Calculated properties

Task: estimate the HSE06 on r²SCAN geometries result for an O atom (bonded to 1 In and 2 Ga; 2.78 Å from the defect) at an O vacancy with one H 3.1 Å away (charge -1; as H on metal; the missing O was bonded to 3 Ga; the metals nearest to the vacant site are Ga at 1.6 Å, Ga at 2.3 Å, Ga at 2.6 Å, Ga at 3.0 Å and Zn at 3.2 Å) in amorphous In-Ga-Zn-O (In:Ga:Zn = 1:4:1) (remark: such values missed their lab check; a learned potential made the glass; it may ionize in a larger cell; metals trap two of the electrons, and in HSE06 such forms are almost never as stable as charge +1; includes a lasting rearrangement of the glass).
Answer: nuclear quadrupole coupling constant C_Q of ¹⁷O 5.82 MHz

Q: What does HISS give for an O vacancy with added 2 H near the interface of SiO2 on the polar faces of 4H-SiC (3.1 Å inside the amorphous SiO2 layer from interface 1, which it forms with the Si face ((0001)) of 4H-SiC) (remark: one site in one model; not checked against measurements)?
A: The total energy gain from adding 2 free H atoms, charge state +2 throughout is 6.23 eV and the binding energy (positive if bound) relative to 2 free H atoms (Fermi level at the VBM of 4H-SiC) is 6.23 eV.

Q: What does r²SCAN on HSE06 geometries give for molybdenum at the zirconium position (MoZr) in monoclinic zirconium dioxide (No. 14) (charge -1, spin 3/2, about C1 symmetry, nucleus: Zr with 7 O at 2.06 to 2.27 Å, 3.18 Å from the atom with the most spin) (remark: hardly checked against measurements for such a metal; the isotropic part is numerically unsure by about 3 MHz; the isotropic part lacks core polarization; in a test radical the isotropic part was over 25% off the all-electron value)?
A: The a_iso(⁹¹Zr) is -3.77 MHz.

Q: What does binary-encounter-Bethe (BEB) theory on G0W0 levels//ωB97X-D3(BJ) give for gaseous Ge(OH) (name: hydroxogermanium) (remark: not checked against measurements)?
A: The position of the maximum in the electron ionisation cross-section is 64 eV.

Task: estimate the r2SCAN result for a Zn atom (bonded to 4 O; 2.64 Å from the defect) at interstitial H (charge +1; as a hydroxyl; nearest metals Zn at 2.6 Å, Zn at 2.6 Å, Zn at 2.7 Å, Zn at 3.1 Å and Ga at 3.4 Å) in amorphous oxide of Ga and Zn in the atomic ratio 1:5 (remark: such values missed their lab check; a learned potential made the glass; includes a lasting rearrangement of the glass).
Answer: ⁶⁷Zn quadrupolar coupling constant C_Q 29.0 MHz and quadrupolar asymmetry 0.73

Task: estimate the HSE06 on r²SCAN geometries result for Br-doped CdTe (F-43m, 9.0×10²⁰ cm⁻³, 6.25% of Te sites substituted) (periodic dopant array, charge state q = 0, cell fixed to the undoped r2SCAN+rVV10 lattice, no SOC) (remark: this method missed its lab check).
Answer: calculated bandgap shift of the undoped host with the same number of added electrons and a uniform compensating background -0.076 eV

Task: estimate the LAK on r²SCAN geometries result for an O atom (bonded to 2 In, 1 Ga and 1 Zn; to 3 In and 1 Ga without the defect; 2.39 Å from the defect) at interstitial H (charge -1; as H on metal; nearest metals In at 1.9 Å, In at 2.2 Å, In at 2.7 Å, In at 2.8 Å and Ga at 2.9 Å) in amorphous In-Ga-Zn oxide (In:Ga:Zn = 3:2:1) (remark: such values missed their lab check; a learned potential made the glass; usually not the lowest form at this charge).
Answer: nuclear quadrupole coupling constant C_Q of ¹⁷O 3.23 MHz

Task: estimate the r2SCAN result for an In atom (bonded to 6 O at 2.08 to 2.45 Å) in amorphous oxide of In and Zn in the atomic ratio 1:1 (melt-quench model no. 5, without defects) (remark: such values missed their lab check, which had only other elements; a learned potential made the glass).
Answer: ¹¹⁵In NQCC (C_Q) 156 MHz and quadrupolar asymmetry 0.56

Q: What does r²SCAN+rVV10 give for a freestanding (111)-oriented Hf0.5Zr0.5O2 thin film 6 cation layers thick, cut from the ferroelectric orthorhombic Pca2_1 phase (polar axis c, Hf and Zr in alternate planes, with 1 × (OH⁻ added on the positive face and H⁺ added on the negative face), doped with 1 Ti for Hf per 45 Å² cell, dopants in the middle layers) (remark: not checked against measurements)?
A: The average change in bond vectors upon doping, cation layer 1 counted from the polarization-positive face is 0.01 angstrom, the average change in bond vectors upon doping, cation layer 2 counted from the polarization-positive face is 0.01 angstrom, the average change in bond vectors upon doping, cation layer 3 counted from the polarization-positive face is 0.04 angstrom, the average change in bond vectors upon doping, cation layer 4 counted from the polarization-positive face is 0.07 angstrom, the average change in bond vectors upon doping, cation layer 5 counted from the polarization-positive face is 0.04 angstrom and the average change in bond vectors upon doping, cation layer 6 counted from the polarization-positive face is 0.01 angstrom.

Task: estimate the dielectric-dependent range-separated hybrid r²SCAN result for C on Te's site beside a vacancy of Te across the layer in free-standing monolayer 2H-MoTe2.
Answer: lowest-energy charge state for a mid-gap Fermi level 0.00 e, highest accessible stable charge state q 1 e and most negative stable charge state -1 e

Task: estimate the r²SCAN+rVV10 result for initially unpassivated iridium (100) surface with chlorine adsorbed to an areal density of 10.2 atoms/nm² (lateral cell area of 1.18 nm²).
Answer: Bader charge state (average net charge) of newly added Cl attached to 2 Ir -0.32 e and mean Cl-Ir bond length for added Cl bonded to 2 Ir 2.378 angstrom

Q: What does HSE06 (partly with r²SCAN force constants) + T-matrix and Boltzmann transport give for arsenic at the oxygen position (AsO) in tetragonal rutile stannic oxide (defect charge +3, off-center As resembling an interstitial next to a vacancy, scattering by free carriers excluded, 1e20 defects per cm³, mean over crystal directions) (remark: the same calculation in r2SCAN missed its lab check on dopants that give free carriers; the defect's scattering is probably a little low)?
A: The phonon thermal conductivity at 200 K is 29.2 W/(m K), the phonon thermal conductivity at 400 K is 18.0 W/(m K) and the phonon thermal conductivity at 600 K is 13.3 W/(m K).

Q: What does RPBE//rev-vdW-DF2 give for the reaction Ni(iPr-dad)2* → Ni(iPr-dad)* + iPr-dad* on Ni/Si-terminated NiSi(111) precovered with 2.6 Si per nm² (1.54 nm² cell, iPr-dad: 1,4-diisopropyl-1,4-diazabutadiene) (remark: the saddle has no imaginary mode on a rigid slab; the surface itself rearranges; DFT didn't follow the whole path)?
A: The apparent activation energy relative to the gas-phase reactant is 1.28 eV.

Q: What does r2SCAN give for wurtzite-type GaN with calcium substituted on 8.33% and silicon on 8.33% of the cation sites ((0001) thin film under 0% biaxial strain, one quasirandom Ga40Ca4Si4N48 supercell, monodomain state) (remark: not checked against measurements)?
A: The stiffness coefficient C11 is 318 GPa, the stiffness coefficient C12 is 123 GPa, the stiffness coefficient C13 is 102 GPa, the stiffness coefficient C33 is 339 GPa and the stiffness coefficient C44 is 84 GPa.

Task: estimate the r²SCAN on HSE06 geometries result for Mg on Al's site next to O on N's site in wurtzite AlN (P63mc) (charge +1, spin 1/2, about Cs symmetry, nucleus: N with 3 Al at 1.91 Å and 1 Mg at 2.21 Å, with the most spin).
Answer: e²Qq/h (¹⁴N) 3.73 MHz and atomic spin population (Voronoi partitioning) 0.475 electrons

Q: What does r²SCAN ΔSCF on r²SCAN+rVV10 geometries give for a C atom (in C4H10N; bonded to 3 H and C; C-C 1.52 Å) of reacted Hf(NEt2)4 (split into C12H30HfN3 (on O) and C4H10N (on Mo)) on O-covered Mo(110) (0.50 ML, threefold sites, 2×1) (adsorption density 0.55 nm⁻²) (remark: its lab check passed, but had no case like this; other products may be lower)?
A: The binding energy of the C 1s photoemission line (zero at the Fermi level, calibrated using one measured line) is 284.58 eV.